Computed values

Crystal & Space group & Case & Theory & Remark & Result & expt. \\
\hline
trigonal Cu1 In1 Lu1 & P31m & Sc-on-Lu substitution, sublattice concentration 1/9 & r2SCAN+rVV10 & doubtful: it includes the strain energy of another functional's geometry & ΔE$_{sub}$ 0.11 eV & - \\
monoclinic In1 Pd2 Rh1 Sn2 Y3 & Cm & neutral vacancy on the Pd sublattice, 27-atom supercell & HISS & - & near-Fermi-level density of states (DOS, window half-width ≈ 0.4 eV) 0.387 states/eV per atom & - \\
gamma′-Ni3Al & Pm-3m & - & r2SCAN meta-GGA & - & a-axis length 3.527 Å & a = 3.57 Å (γ') \\
orthorhombic H4 Pt1 Sr1 & Immm & - & WC & doubtful: it includes the strain energy of another functional's geometry & enthalpy of formation -0.56 eV/atom & - \\
rhombohedral Ga4 Pt1 Ru3 & R$\bar{3}$m & neutral vacancy on the Pt sublattice, 32-atom supercell & r2SCAN+SOC & - & near-Fermi-level density of states (DOS, window half-width ≈ 0.4 eV) 0.388 states/eV per atom & - \\
ZrPd2Zn2 & P4/mbm & (100) surface, 11.0 Å film & rev-vdW-DF2 & doubtful: it includes the strain energy of another functional's geometry & surface energy γ 1.79 J/m2 & - \\
LiTaO3 & Cmcm & Sn substituting for Ta, 1 in 6 & r2SCAN+rVV10 & - & total magnetic moment per cell 1 μB; largest atomic spin magnetic moment 0.657 μB & - \\
tetragonal Ge2 Mg1 Ru2 & I4/mmm & Mn-on-Mg substitution, sublattice concentration 1/5 & SevenNet-0 (machine-learned potential) & - & ΔE$_{sub}$ 1.57 eV & - \\
rhombohedral Fr1 Lu1 Se2 & R$\bar{3}$m & - & HSE06 hybrid DFT & - & mean atomic volume 32.3 Å³ per atom & - \\
tetragonal Cu4 Ge1 P3 Sr2 & P$\bar{4}$m2 & As-on-P substitution (4-fold site), sublattice concentration 1/12 & HISS & - & near-Fermi-level density of states (DOS, window half-width ≈ 0.4 eV) 0.225 states/eV per atom & - \\
trigonal Ca1 La2 Te3 & P$\bar{3}$m1 & - & DFT (PBEsol) & - & enthalpy of formation -1.61 eV/atom & - \\
alpha-As2Te3 & C2/m & V substituting for Te (site 1 of 3), 5.56% V & HSE06+D3(BJ) & doubtful: the k-mesh, or the interpolation on it, may be too coarse & calculated largest E$_{g}$ near the Fermi energy 0.252 eV; calculated highest occupied to lowest unoccupied eigenvalue gap 0.252 eV & undoped As2Te3 (monoclinic, C2/m): band gap = 1.0 eV (0 K) \\
tetragonal Au2 Cu1 In1(100) & I4/mmm & 4.2-Å-thick slab & BEEF-vdW & doubtful & work function 4.47 eV & - \\
tetragonal Ag1 La1 Y4 & P4/mmm & Cu-on-Ag substitution, sublattice concentration 1/4 & HSE06 hybrid DFT & - & ΔE$_{sub}$ 0.21 eV & - \\
Fr2Te3 & Cc & As substituting for Te (5-fold site), 1 in 18 & DD-RSH-CAM & doubtful & calculated largest E$_{g}$ near the Fermi energy 0.916 eV; calculated highest occupied to lowest unoccupied eigenvalue gap 0.916 eV & - \\
tetragonal Cu2 Pu1 Si2(100) & I4/mmm & 7.9-Å-thick slab & PET-OMat-S (machine-learned potential) & not the ground state & surface energy γ 1.53 J/m2 & - \\
orthorhombic Br1 Cl2 F4 I1 K4 & Amm2 & - & r2SCAN-L & - & hole effective mass (harmonic mean over directions) 2.165 m₀ & - \\
cubic Ba2 O6 Os1 Y1(110) & Fm$\bar{3}$m & 8.8-Å-thick slab & r2SCAN meta-GGA & not the ground state & net magnetization 0.25 μB per atom & - \\
cubic Co1 Ga1 Hf1 Ni1 & F$\bar{4}$3m & Ge-on-Ga substitution, sublattice concentration 1/8 & r2SCAN meta-GGA & doubtful & total magnetic moment per cell 16.42 μB & - \\
orthorhombic strontium stannate & Imma & vanadium-on-Sn substitution, sublattice concentration 1/6 & HSE06 hybrid DFT & doubtful & calculated largest E$_{g}$ near the Fermi energy 2.959 eV & undoped SrSnO3 (perovskite, Pnma): optical gap = 4.06 eV \\
TiCr2 & Fd-3m & Lu substituting for Ti, 1 in 8 & r2SCAN meta-GGA & - & ΔE$_{sub}$ 1.64 eV & - \\
ordered In$_{0.5}$Ga$_{0.5}$As & - & (110)-oriented film, around 8 Å in thickness & DFT (PBEsol) & - & ionization potential 4.96 eV & - \\
monoclinic Nb1 O4 V1 & C2/c & - & LDA+U & - & largest atomic spin magnetic moment 1.831 μB & - \\
C54 TiSi2 & Fddd & Cd substituting for Si, 3.12% Cd & r2SCAN meta-GGA & - & near-Fermi-level density of states (DOS, window half-width ≈ 0.4 eV) 0.378 states/eV per atom & - \\